{"compound": "Cu(dmap)2 adsorbed on Al-terminated θ-CuAl2(001) precovered with 10.9 O per nm²", "system": "1.83 nm² cell, dmap: 1-dimethylamino-2-propoxide", "method": "rev-vdW-DF2", "remark": "this method missed its lab check on clean surfaces; the surface itself rearranges; the layer rearranges into a higher form than its reference, and a lower one may exist; an adsorbed state may be short-lived; it may split as it lands; the layer has a lower arrangement that the search missed", "adsorption energy, with more negative values meaning stronger binding [eV]": -3.76}
{"compound": "CH3OH adsorbed on Ru(10-15) precovered with 1.8 (Cp) per nm²", "system": "1.69 nm² cell", "method": "r2SCAN+rVV10//rev-vdW-DF2", "remark": "the same calculation in rev-vdW-DF2 missed its lab check on clean surfaces", "adsorption energy, with more negative values meaning stronger binding [eV]": -0.93}
{"compound": "MoO2(acac)2 adsorbed on Mo(110) precovered with 14.3 Zn per nm²", "system": "1.75 nm² cell, acac: acetylacetonate", "method": "RPBE//rev-vdW-DF2", "remark": "the same calculation in rev-vdW-DF2 missed its lab check on clean surfaces", "adsorption energy, with more negative values meaning stronger binding [eV]": 0.16}
{"compound": "Sn(NMe2)4 adsorbed on bare GaAs(110)", "system": "coverage 0.74 per nm², intact", "method": "r2SCAN+rVV10", "remark": "this method missed its lab check; partly dissociated, with a bond stretched by over 18%", "E_ad (negative values indicate attraction to the surface) [eV]": -2.28}